[r2SCAN+rVV10] ZrRu(110)/RuO2(110): work of separation = 4.41 J m-2, shortest distance across the interface = 1.93 angstrom, interfacial contact potential = -1.13 eV
[r2SCAN+rVV10] CuAlSe2(110)/Cu2GeSe3(010): work of separation = 1.14 J m-2, shortest distance across the interface = 2.36 angstrom, interface dipole (ID) = -0.155 eV
[r2SCAN+rVV10] BaNbO3(110)/Nb3Si2(110): work of separation = 2.09 J m-2, shortest distance across the interface = 1.68 angstrom, interfacial contact potential = -1.52 eV
[r2SCAN+rVV10] bcc W(100)/SrNb4O6(001): work of separation = 2.52 J m-2, shortest distance across the interface = 2.12 angstrom, interfacial contact potential = 1.53 eV
[r2SCAN+rVV10] Ru5Si3(010)/InS(100) (remark: this method failed a lab check: work of separation): work of separation = 1.63 J m-2
[r2SCAN+rVV10] LaS(100)/Mo2N(001): work of separation = 1.85 J m-2, shortest distance across the interface = 2.60 angstrom, interfacial contact potential = -1.74 eV
[r2SCAN+rVV10] Pm-3m TiRe(110) on Fm-3m TiN(100), fit 2: work of separation = 3.01 J m-2, shortest distance across the interface = 2.05 angstrom, interfacial contact potential = 2.01 eV
[r2SCAN+rVV10] Ti(10-11)/CsCl(110) (remark: this method failed a lab check: work of separation): work of separation = 0.595 J m-2
[r2SCAN+rVV10] Hf(0001)/CaF2(110) (remark: this method failed a lab check: a work of adhesion's change between two substrates): work of separation = 0.890 J m-2, W_ad (capped at 2γ_metal) = 0.893 J m-2, equilibrium contact angle = 126 degrees
[r2SCAN+rVV10] Ge(110)/Si(110), fit 3: work of separation = 3.22 J m-2, shortest distance across the interface = 2.39 angstrom, interface dipole (ID) = 0.0893 eV
[r2SCAN+rVV10] CaF2(110)/Ca2GeO4(010): work of separation = 1.11 J m-2, shortest distance across the interface = 2.16 angstrom, interface dipole (ID) = -0.545 eV
[r2SCAN+rVV10] BaF2(111)/Pd3P2S8(0001): work of separation = 0.0979 J m-2, shortest distance across the interface = 2.75 angstrom, interface dipole (ID) = -0.141 eV